Computed values

3C-SiC in F-43m, Sc on Si's site by r2SCAN with HSE06 band edges + a polaron self-interaction correction (remark: such peaks were too low in GaN; this method missed its lab check on levels) => peak emission energy Eem for electron capture at charge 0 (if radiative) 1.16 eV
the reaction CH2C(CH2)CH2O* + O* → CH2C(CH2)CHO* + OH* on Ru(10-11) by optB88-vdW//rev-vdW-DF2 (remark: the same calculation in rev-vdW-DF2 missed its lab check) => ΔE‡ from the separately adsorbed reactants 1.57 eV
Cu(111) (clean surface), tetrakis(dimethylamido)hafnium adsorbed on a full inhibitor layer of pyridine (bound by pyridine → C5H4N* + ½ H2; 4.7 per nm²), less one molecule per cell,, surface cell area 1.48 nm² by transition-state theory on rev-vdW-DF2//r2SCAN+rVV10 (remark: not checked against measurements; with estimated vibrations) => Arrhenius desorption activation energy of the intact molecule at 250 °C 0.66 eV, 150 °C rate constant for desorption as the intact molecule, as log10(k/s⁻¹) 11.2, 250 °C rate constant for desorption as the intact molecule, as log10(k/s⁻¹) 12.7
amorphous mixed oxide of indium, gallium and zinc in the atomic proportions 2:1:1, O atom (neighbours Ga at 1.89 Å (which has 4 O), In at 2.11 Å (6 O), Zn at 2.14 Å (4 O), In at 2.25 Å (6 O); 3.95 Å from the defect) at an O vacancy (charge +2; the missing O was bonded to 2 In, 1 Ga and 1 Zn; nearest metals Zn at 2.2 Å, Ga at 2.4 Å, In at 2.4 Å, In at 2.6 Å and Zn at 3.5 Å) by LAK on r2SCAN geometries (remark: such values missed their lab check; a learned potential made the glass) => nuclear quadrupole coupling constant C_Q of ¹⁷O -2.52 MHz, η (EFG) 0.61
LaIrSi-type BaPtAs, relaxed using the r2SCAN functional by PBEsol + Boltzmann transport with a constant relaxation time (remark: the same calculation in r2SCAN missed its lab check on Hall coefficients for a constant mean free path; without dispersion, so weakly bound layers or chains may lie too far apart; the mean Hall coefficient's sign depends on the scattering that is assumed) => 295 K ordinary Hall coeff. (low field, − for electrons, + for holes) 2.79 ×10⁻¹⁰ m³/C
one N atom replacing one O atom in a-InGaZnO4 cooled at a rate of 3 K ps⁻¹, at the position of a host O atom formerly bound to Ga (1.89 Å), Ga (1.89 Å) and Ga (1.92 Å) by DD-PBE0 (remark: a learned potential made the glass; not checked against measurements, and a related check on crystals missed; one site in one model) => reaction energy for filling the oxygen vacancy with ½N2 (charge state 0 → -1, Fermi level at the CBM, negative if favorable) -0.53 eV, reaction energy for filling the oxygen vacancy with ½N2 (charge state +2 → -1, Fermi level at the CBM, negative if favorable) 0.27 eV
an isolated pair of neutral I and Au atoms, lowest electronic state found, classical scattering by the repulsive part of the potential, by centre-of-mass energy by scalar-relativistic LDA (remark: not checked against measurements) => momentum-transfer cross section at 100 eV 5.71 Å², momentum-transfer cross section at 300 eV 3.85 Å², momentum-transfer cross section at 1000 eV 2.26 Å², momentum-transfer cross section at 3000 eV 1.27 Å²
breakdown of AlH(CH3)Cl already adsorbed on Al/Rh-terminated RhAl(110) into AlHCl* and CH3* by harmonic transition-state theory on RPBE//rev-vdW-DF2 (remark: a bond is so stretched that an adsorbate may be little more than its pieces) => log10 of the reverse rate constant in s⁻¹ at 300 °C, per site at unit coverages 8.9
gadolinium-doped wurtzite AlN (41.7% of cation sites), cell relaxed to zero stress, single Al28Gd20N48 SQS, all units switched together via the layered hexagonal phase by PBEsol (remark: the same calculation in r2SCAN+rVV10 missed its lab check; real films switch at far lower fields) => intrinsic Ec from the steepest slope of the path (forward) 16.6 MV/cm, ideal coercive field from the steepest point of the switching energy profile, backward 19.5 MV/cm
cubic Y2O3 in Ia-3, interstitial Pt by HSE06 (remark: a lower state may be missing; spin-orbit coupling matters here, and is left out; less sure for a partly filled d or f shell; a charge may not be stable; the host's gap may be too narrow; this method missed its lab check) => (+4/+3) transition level above the valence band 1.49 eV, (+4/+3) transition level below the conduction band 4.16 eV, (+3/+2) triple donor level above the valence band 1.50 eV, (+3/+2) triple donor level below the conduction band 4.16 eV
LiCaSn in P-6m2, r2SCAN structure by PBEsol => mean Fermi velocity vF 4.35 ×10⁵ m/s
amorphous mixed oxide of indium, gallium and zinc in the atomic proportions 2:1:2, O atom (bonded to 1 In and 3 Zn; 3.73 Å from the defect) at interstitial H (charge +1; as a hydroxyl; nearest metals Ga at 2.3 Å, Ga at 2.3 Å, Zn at 2.7 Å, In at 2.8 Å and Zn at 3.0 Å) by r²SCAN (remark: not checked against measurements; a learned potential made the glass; without the cell's charged background, about 0.2 eV higher per unit of positive charge; with the core hole its sign may differ) => O 1s BE shift (initial state only) vs. mean O BE of the defect-free film -0.37 eV, initial-state O 1s core-level shift (CLS) from the same atom's binding energy in the pristine structure 0.14 eV
single nitrogen vacancy near the interface of fully strained Al0.25Ga0.75N on (0001)-oriented GaN, 3.6 Å into the GaN from interface 2, the N face, (000-1), of GaN against Al0.25Ga0.75N, at a site bonded to 4 Ga, Fermi level at the VBM of GaN, against N2 molecules by HSE06 (remark: one site in one model; not checked against measurements) => E_f (q = +3) 0.14 eV, E_f (q = +2) 0.67 eV, E_f (q = +1) 1.09 eV, E_f (q = 0) 4.16 eV, E_f (q = -1) 7.31 eV
beryllium-doped wurtzite ZnO (25% of cation sites), fully relaxed, single Zn36Be12O48 SQS by r2SCAN+rVV10 (remark: this method missed its lab check) => ion-clamped dielectric constant perpendicular to c 3.87, electronic dielectric constant along [0001] 3.95
amorphous mixed oxide of indium, gallium and zinc in the atomic proportions 1:3:6, O atom (bonded to 2 In, 1 Ga and 1 Zn; 2.62 Å from the defect) at interstitial H (charge -1; as a hydroxyl; nearest metals Zn at 2.4 Å, Zn at 2.7 Å, In at 2.7 Å, In at 2.7 Å and In at 2.8 Å) by LAK on r2SCAN geometries (remark: such values missed their lab check; a learned potential made the glass; metals trap two of the electrons, and in HSE06 such forms are almost never as stable as charge +1; includes a lasting rearrangement of the glass) => nuclear quadrupole coupling constant C_Q of ¹⁷O 1.37 MHz
CuAu-I ordered InGaAs2 in P-4m2, interstitial Na, an ordered alloy, in the lowest form on its migration path by r²SCAN (remark: a rival form or path lies close; not checked against measurements) => relaxation volume of the defect with charge +1, electron chemical potential at the VBM 17.4 Å3, relaxation volume for q = +1, EF at the CBM 32.8 Å3